First-principles data

LAK on r2SCAN geometries run on amorphous In-Ga-Zn oxide (In:Ga:Zn = 1:1:2), O atom (bonded to 1 In, 1 Ga and 2 Zn at 1.92 to 2.20 Å), defect-free, quenched sample 2 (remark: such values missed their lab check; a learned potential made the glass) finished: oxygen-17 quadrupolar coupling C_Q = 1.96 MHz
r²SCAN run on amorphous InGaZnO4, O atom (bonded to 2 Ga and 1 Zn; 2.51 Å from the defect) at an O vacancy holding one H (charge -1; as H on metal; the missing O was bonded to 2 Ga and 2 Zn; nearest metals Zn at 2.0 Å, Ga at 2.0 Å, Zn at 2.0 Å, Ga at 2.4 Å and Zn at 3.3 Å) (remark: such values missed their lab check; a learned potential made the glass; metals trap two of the electrons, and in HSE06 such forms are almost never as stable as charge +1) finished: oxygen-17 quadrupolar coupling C_Q = 3.15 MHz, EFG asymmetry parameter η = 0.86
LAK on r2SCAN geometries run on amorphous InGaZnO_x (In/Ga/Zn molar ratio 1/1/4), O atom (bonded to 1 In, 1 Ga and 1 Zn at 1.79 to 2.09 Å), pristine structure from quench run 4 (remark: such values missed their lab check; a learned potential made the glass) finished: oxygen-17 quadrupolar coupling C_Q = 4.01 MHz
LAK on r2SCAN geometries run on amorphous indium-zinc oxide (1:3 In:Zn), O atom (bonded to 2 In and 2 Zn; 3.17 Å from the defect) at an O vacancy holding two H (charge 0; as two H on metals; the missing O was bonded to 1 In and 3 Zn; nearest metals Zn at 2.1 Å, Zn at 2.1 Å, Zn at 2.3 Å, In at 2.3 Å and Zn at 3.2 Å) (remark: such values missed their lab check; a learned potential made the glass) finished: oxygen-17 quadrupolar coupling C_Q = 1.66 MHz
LAK on r2SCAN geometries run on amorphous gallium-zinc oxide (1:5 Ga:Zn), O atom (bonded to 4 Zn; 3.08 Å from the defect) at an O vacancy holding one H (charge +1; as H on metal; the missing O was bonded to 4 Zn; nearest metals Zn at 1.8 Å, Zn at 1.9 Å, Zn at 1.9 Å, Zn at 2.7 Å and Ga at 3.8 Å) (remark: such values missed their lab check; a learned potential made the glass; the sign means little, as η is near 1) finished: oxygen-17 quadrupolar coupling C_Q = -1.68 MHz
r2SCAN with semicore states run on amorphous gallium-zinc oxide (1:1 Ga:Zn), O atom (bonded to 3 Ga and 1 Zn at 1.87 to 2.27 Å), pristine structure from quench run 1 (remark: such values missed their lab check; a learned potential made the glass) finished: oxygen-17 quadrupolar coupling C_Q = -1.58 MHz
HSE06 on r2SCAN geometries run on amorphous indium-zinc oxide (1:2 In:Zn), O atom (bonded to 1 In and 3 Zn at 1.96 to 2.11 Å), pristine structure from quench run 1 (remark: such values missed their lab check; a learned potential made the glass) finished: oxygen-17 quadrupolar coupling C_Q = -1.90 MHz
LAK on r2SCAN geometries run on amorphous indium-gallium oxide (1:2 In:Ga), O atom (bonded to 3 Ga; 2.85 Å from the defect) at an O vacancy (charge 0; the missing O was bonded to 4 Ga; nearest metals Ga at 1.8 Å, Ga at 2.1 Å, Ga at 2.3 Å, Ga at 2.3 Å and Ga at 3.2 Å) (remark: such values missed their lab check; a learned potential made the glass) finished: oxygen-17 quadrupolar coupling C_Q = 6.55 MHz
LAK on r2SCAN geometries run on amorphous InGaZnO_x (In/Ga/Zn molar ratio 1/3/6), O atom (neighbours Ga at 1.79 Å (which has 4 O), Zn at 1.93 Å (4 O), Zn at 1.99 Å (4 O); 3.57 Å from the defect) at an O vacancy holding one H (charge +1; as H on metal; the missing O was bonded to 1 In, 2 Ga and 1 Zn; nearest metals Ga at 1.8 Å, Zn at 1.9 Å, In at 2.6 Å, Ga at 2.9 Å and Ga at 3.3 Å) (remark: such values missed their lab check; a learned potential made the glass; includes a lasting rearrangement of the glass) finished: oxygen-17 quadrupolar coupling C_Q = 4.84 MHz, EFG asymmetry parameter η = 0.69
HSE06 on r2SCAN geometries run on amorphous InGaZnO_x (In/Ga/Zn molar ratio 1/4/1), O atom (bonded to 2 Ga and 1 Zn; 2.96 Å from the defect) at an O vacancy holding two H (charge +2; as one H on metal and a hydroxyl; the missing O was bonded to 1 In and 2 Ga; nearest metals Ga at 1.6 Å, Ga at 2.0 Å, In at 2.6 Å, Ga at 3.2 Å and Ga at 3.3 Å) (remark: such values missed their lab check; a learned potential made the glass) finished: oxygen-17 quadrupolar coupling C_Q = -4.85 MHz
r²SCAN run on amorphous indium-gallium oxide (3:1 In:Ga), O atom (bonded to 2 In and 1 Ga; 1.89 Å from the defect) at interstitial H (charge +1; as a hydroxyl; nearest metals In at 2.4 Å, Ga at 2.6 Å, In at 2.7 Å, In at 2.9 Å and Ga at 3.2 Å) (remark: such values missed their lab check; a learned potential made the glass) finished: oxygen-17 quadrupolar coupling C_Q = 2.74 MHz, EFG asymmetry parameter η = 0.60
HSE06 on r2SCAN geometries run on amorphous In-Ga oxide (In:Ga = 1:1), O atom (bonded to 3 In and 1 Ga; 3.37 Å from the defect) at interstitial H (charge +1; as a hydroxyl; nearest metals Ga at 2.4 Å, In at 2.7 Å, Ga at 2.8 Å, In at 2.9 Å and In at 3.1 Å) (remark: such values missed their lab check; a learned potential made the glass; includes a lasting rearrangement of the glass) finished: oxygen-17 quadrupolar coupling C_Q = 1.78 MHz
LAK on r2SCAN geometries run on amorphous InGaZnO_x (In/Ga/Zn molar ratio 2/1/1), O atom (bonded to 3 In and 1 Zn at 2.01 to 2.27 Å), pristine structure from quench run 4 (remark: such values missed their lab check; a learned potential made the glass) finished: oxygen-17 quadrupolar coupling C_Q = 1.10 MHz
LAK on r2SCAN geometries run on amorphous InGaZnO_x (In/Ga/Zn molar ratio 1/2/1), O atom (bonded to 2 Ga and 1 Zn; 3.08 Å from the defect) at an O vacancy holding one H (charge -1; as H on metal; the missing O was bonded to 3 Ga; nearest metals In at 1.6 Å, Zn at 1.7 Å, In at 2.6 Å, Ga at 2.7 Å and Zn at 3.9 Å) (remark: such values missed their lab check; a learned potential made the glass; metals trap two of the electrons, and in HSE06 such forms are almost never as stable as charge +1) finished: oxygen-17 quadrupolar coupling C_Q = -4.24 MHz
r²SCAN run on amorphous InGaZnO_x (In/Ga/Zn molar ratio 2/2/1), O atom (bonded to 2 In, 1 Ga and 1 Zn; 3.67 Å from the defect) at interstitial H (charge +1; as a hydroxyl; nearest metals Ga at 2.5 Å, In at 2.7 Å, Ga at 2.8 Å, Zn at 2.8 Å and In at 2.9 Å) (remark: such values missed their lab check; a learned potential made the glass) finished: oxygen-17 quadrupolar coupling C_Q = 2.88 MHz, EFG asymmetry parameter η = 0.79
LAK on r2SCAN geometries run on amorphous InGaZnO_x (In/Ga/Zn molar ratio 4/1/1), O atom (bonded to 3 In at 2.09 to 2.16 Å), pristine structure from quench run 1 (remark: such values missed their lab check; a learned potential made the glass) finished: oxygen-17 quadrupolar coupling C_Q = 2.47 MHz
r2SCAN with semicore states run on amorphous In2O3, O atom (bonded to 4 In at 2.13 to 2.28 Å), pristine structure from quench run 1 (remark: such values missed their lab check; a learned potential made the glass) finished: oxygen-17 quadrupolar coupling C_Q = -1.02 MHz
HSE06 on r2SCAN geometries run on amorphous indium-gallium oxide (1:5 In:Ga), O atom (bonded to 1 In and 2 Ga; 3.69 Å from the defect) at an O vacancy holding one H (charge +1; as H on metal; the missing O was bonded to 3 Ga; nearest metals Ga at 1.8 Å, Ga at 2.2 Å, Ga at 2.3 Å, Ga at 2.8 Å and Ga at 3.4 Å) (remark: such values missed their lab check; a learned potential made the glass) finished: oxygen-17 quadrupolar coupling C_Q = 4.89 MHz
LAK on r2SCAN geometries run on amorphous InGaZnO_x (In/Ga/Zn molar ratio 10/1/1), O atom (bonded to 3 In and 1 Zn; 3.44 Å from the defect) at interstitial H (charge +1; as a hydroxyl; nearest metals Zn at 2.2 Å, In at 2.6 Å, In at 2.7 Å, In at 2.8 Å and In at 2.9 Å) (remark: such values missed their lab check; a learned potential made the glass) finished: oxygen-17 quadrupolar coupling C_Q = 2.17 MHz
r2SCAN with semicore states run on amorphous InGaZnO_x (In/Ga/Zn molar ratio 1/3/2), O atom (bonded to 3 Ga at 1.87 to 1.96 Å), pristine structure from quench run 7 (remark: such values missed their lab check; a learned potential made the glass) finished: oxygen-17 quadrupolar coupling C_Q = 4.80 MHz
HSE06 on r2SCAN geometries run on amorphous Ga2O3, O atom (bonded to 3 Ga; 3.59 Å from the defect) at an O vacancy holding two H (charge +2; as one H on metal and a hydroxyl; the missing O was bonded to 3 Ga; nearest metals Ga at 1.8 Å, Ga at 1.9 Å, Ga at 2.2 Å, Ga at 2.8 Å and Ga at 2.9 Å) (remark: such values missed their lab check; a learned potential made the glass) finished: oxygen-17 quadrupolar coupling C_Q = -3.39 MHz
LAK on r2SCAN geometries run on amorphous InGaZnO_x (In/Ga/Zn molar ratio 4/2/3), O atom (bonded to 1 In, 1 Ga and 1 Zn; 2.06 Å from the defect) at interstitial H (charge +1; as a hydroxyl; nearest metals Zn at 2.3 Å, Zn at 2.4 Å, Zn at 2.4 Å, In at 2.5 Å and Ga at 3.0 Å) (remark: such values missed their lab check; a learned potential made the glass) finished: oxygen-17 quadrupolar coupling C_Q = 4.24 MHz
LAK on r2SCAN geometries run on amorphous InGaZnO_x (In/Ga/Zn molar ratio 2/1/2), O atom (bonded to 2 In and 1 Ga; 3.41 Å from the defect) at an O vacancy (charge +2; the missing O was bonded to 2 In and 1 Zn; nearest metals In at 2.3 Å, In at 2.4 Å, Zn at 2.8 Å, In at 2.8 Å and In at 3.1 Å) (remark: such values missed their lab check; a learned potential made the glass) finished: oxygen-17 quadrupolar coupling C_Q = 4.03 MHz
r2SCAN with semicore states run on amorphous gallium-zinc oxide (1:2 Ga:Zn), O atom (bonded to 1 Ga and 3 Zn at 1.83 to 2.13 Å), pristine structure from quench run 2 (remark: such values missed their lab check; a learned potential made the glass) finished: oxygen-17 quadrupolar coupling C_Q = 3.74 MHz
HSE06 on r2SCAN geometries run on amorphous gallium-zinc oxide (5:1 Ga:Zn), O atom (bonded to 3 Ga and 1 Zn; 2.80 Å from the defect) at an O vacancy (charge +2; the missing O was bonded to 1 Ga and 2 Zn; nearest metals Ga at 2.3 Å, Zn at 2.9 Å, Ga at 2.9 Å, Zn at 2.9 Å and Ga at 3.3 Å) (remark: such values missed their lab check; a learned potential made the glass) finished: oxygen-17 quadrupolar coupling C_Q = 3.57 MHz
LAK on r2SCAN geometries run on amorphous InGaZnO_x (In/Ga/Zn molar ratio 3/1/2), O atom (bonded to 1 In, 1 Ga and 2 Zn; 2.77 Å from the defect) at an O vacancy holding one H (charge +1; as H on metal; the missing O was bonded to 1 In and 3 Zn; nearest metals Zn at 2.0 Å, In at 2.1 Å, Zn at 2.4 Å, Zn at 2.5 Å and Zn at 3.4 Å) (remark: such values missed their lab check; a learned potential made the glass) finished: oxygen-17 quadrupolar coupling C_Q = 2.49 MHz